r2SCAN ΔSCF on r2SCAN+rVV10 geometries run on bare Pt(111) surface, surface Pt atom (bonded to 9 Pt, and to C of the adsorbate; 0.2 Å above the adsorbate-free surface's top heavy atom; one of 3 alike) beside the adsorbed product of the step CCTBA → CO* + C11H10Co2O5* (CCTBA dissociates at its Co-C bond), surface concentration Γ = 0.94 nm⁻² (remark: its lab check passed, but had no case like this; the program warned about the relaxation's electronic state; the product may have lower forms) finished: core-level Pt 4f7/2 binding energy (from the Fermi level, calibrated to one measured line) = 71.75 eV, core-level Pt 4f7/2 binding-energy shift (relative to the substrate's own line) = 0.69 eV, initial-state part of the Pt 4f7/2 shift (relative to the substrate's own line) = 0.32 eV, final-state (screening) part of the Pt 4f7/2 shift (relative to the substrate's own line) = 0.37 eV
PBEsol ΔSCF on r2SCAN+rVV10 geometries run on bare GaAs(110), Pt atom (bonded to 4 C, and to As of the surface) of intact adsorbed Pt(MeCp)Me3, coverage 0.74 per nm² (remark: its lab check passed, but had no case like this; partly dissociated, with a bond stretched by over 18%; its calibration, in a metal, may not carry over; less sure for a transition metal in a compound) finished: core-level Pt 4f7/2 binding energy (from the vacuum level of the adsorbate-free surface, calibrated to one measured line) = 77.95 eV